{"compound": "willemite-II Si3N4", "space_group": "I-43d", "method": "rSCAN", "remark": "doubtful: it includes the strain energy of another functional's geometry", "relative energy vs. the Fd-3m polymorph [meV/atom]": -59.70}
{"compound": "InLi", "space_group": "Pm-3m", "method": "LAK", "remark": "doubtful: it includes the strain energy of another functional's geometry", "relative energy vs. the Fd-3m polymorph [meV/atom]": 1.65}
{"compound": "alpha-quartz GeO2", "space_group": "P3221", "method": "rigid-ion Morse (force field)", "relative energy vs. the Fd-3m polymorph [meV/atom]": -25.13}